{"compound": "TaWCN", "space_group": "Pmm2, #25", "system": "Si substitutional on C (next to 2 Ta and 4 W), doped with 25% silicon", "method": "GGA-PBE", "D(E) averaged from about 0.4 eV below to about 0.4 eV above EF [states/eV per atom]": 0.151}
{"compound": "(100)-oriented titanium orthosilicate surface", "space_group": "Pmn21, #31", "system": "thickness t = 8.5 Å", "method": "GGA-PBE", "ionization potential (IP) [eV]": 6.23}